Computed values

Q: What does r²SCAN ΔSCF on r²SCAN+rVV10 geometries give for an O atom (in C3H5O2; bonded to C) of reacted EtCOOH (split into C3H5O2 (on Si) and H (on O)) on dried amorphous SiO2, with strained, exposed Si and 1.4 free OH per nm² (coverage 0.69 per nm²) (remark: its lab check passed, but had no case like this; one small patch, and a learned potential made the glass; the surface is metastable, as it has a lower form; other products may be lower)?
A: The O 1s XPS binding energy referred to the vacuum level of the surface before adsorption and calibrated to a single measured peak is 538.02 eV, the XPS chemical shift of O 1s from the substrate component is -0.15 eV, the initial-state contribution to the O 1s core-level shift relative to the substrate peak is -0.18 eV and the O 1s final-state shift vs. the substrate line is 0.03 eV.

Task: estimate the r²SCAN ΔSCF on r²SCAN+rVV10 geometries result for a surface O atom (bonded to 3 Hf, and to Al of the adsorbate; 1.3 Å below the adsorbate-free surface's top heavy atom) beside intact adsorbed AlMe3 on HfO2(-111) (monoclinic, hydroxylated, 2.3 terminal OH nm⁻² + 2.3 bridging OH nm⁻²) (coverage 0.76 per nm²) (remark: its lab check passed, but had no case like this).
Answer: O 1s XPS binding energy referred to the vacuum level of the surface before adsorption and calibrated to a single measured peak 535.25 eV, XPS chemical shift of O 1s from the substrate component 0.05 eV, initial-state contribution to the O 1s core-level shift relative to the substrate peak -0.18 eV and O 1s final-state shift vs. the substrate line 0.23 eV

Q: What does PBEsol ΔSCF on r²SCAN+rVV10 geometries give for a surface O atom (bonded to H and 2 Al; accepting an H bond from O; level with the surface's top heavy atom; one of 21 alike) of hydroxylated α-Al2O3(0001) slab carrying 15.3 bridging OH groups per square nanometer of surface?
A: The O 1s XPS binding energy on the vacuum scale with single-line experimental calibration is 535.90 eV and the XPS chemical shift of O 1s from the substrate component is 1.56 eV.